First-principles data

Mn2LiSb2 [P-3m1] / DFT (r2SCAN) / E_f: -0.27 eV atom⁻¹
CrBeO4 [I-4] / r²SCAN+U / E_f: -2.04 eV atom⁻¹
Sc2EuO4 [Cmcm] / DFT (r2SCAN) / E_f: -3.63 eV atom⁻¹
K2MoBr4 [P4/mmm] / r²SCAN+U+rVV10 / E_f: -1.42 eV atom⁻¹
groutite (MnO2H) / r²SCAN+U / E_f: -1.69 eV atom⁻¹; vs experiment: MnO2H (monoclinic, P21/c): formation enthalpy = -577 kJ/mol (298 K)
MnF3 [P4/mbm] / r²SCAN+U / E_f: -2.75 eV atom⁻¹; vs experiment: MnF3 (C2/c): formation enthalpy = -1071 kJ/mol (298.15 K)
Ru3ThSi2 [P6/mmm] / DFT (r2SCAN) / E_f: -0.77 eV atom⁻¹
Cs6Te2S [Immm] / DFT (PBE) / E_f: -1.02 eV atom⁻¹
Fe3Ni2F10 [C2/m] / r²SCAN+U / E_f: -2.42 eV atom⁻¹
AlCoSi [Cmce], nonmagnetic calculation / DFT (r2SCAN) / E_f: -0.34 eV atom⁻¹
MgAc2GeO6 [Fm-3m] / DFT (r2SCAN) / E_f: -3.12 eV atom⁻¹
AlReSi [Fdd2] / DFT (PBE) / E_f: -0.39 eV atom⁻¹
Mn4Co2GaAl [P1] / DFT (r2SCAN) / E_f: -0.18 eV atom⁻¹
YAc3Te6 [R-3c] / r²SCAN+rVV10 / E_f: -1.81 eV atom⁻¹
CrVB2 [Amm2] / DFT (r2SCAN) / E_f: -0.67 eV atom⁻¹
Co2Si5O12 [I222] / r²SCAN+U / E_f: -2.70 eV atom⁻¹